Computed values

With HSE06, we obtain for C36 TiCr$_2$ (r2SCAN structure) a Sharvin conductance per unit area through the (0001) plane of 0.396 ×10¹⁵ S/m², a Sharvin conductance per unit area through the (10-10) plane of 0.471 ×10¹⁵ S/m², a Sharvin conductance per unit area through the (11-20) plane of 0.471 ×10¹⁵ S/m² and a Sharvin conductance per unit area through the (10-11) plane of 0.473 ×10¹⁵ S/m². Calculations on Sc2Au2Sn (P4/mbm) (r2SCAN structure) with PBEsol yield a Sharvin conductance per unit area through the (001) plane of 0.633 ×10¹⁵ S/m², a Sharvin conductance per unit area through the (100) plane of 0.241 ×10¹⁵ S/m², a Sharvin conductance per unit area through the (110) plane of 0.233 ×10¹⁵ S/m², a Sharvin conductance per unit area through the (101) plane of 0.595 ×10¹⁵ S/m² and a Sharvin conductance per unit area through the (111) plane of 0.564 ×10¹⁵ S/m².